r2SCAN+rVV10 predicts that one HF molecule in GeS$_2$ (amorphous) (at the bottleneck in one periodic cell, closest contact 2.70 Å between H of the gas and S of the glass, opening centred 3.3 Å from the nearest atom of the undisturbed structure) (remark: a learned potential made the glass) has a jump length across the barrier of 1.1 Å, a max. net displacement of a matrix atom in the diffusion jump of 0.2 Å, a ΔE‡ for that one hop from the shallower to the deeper site (coarser settings) of 0.08 eV and a migration energy E$_m$ for that individual jump from its deeper side, computed with coarser settings of 0.08 eV.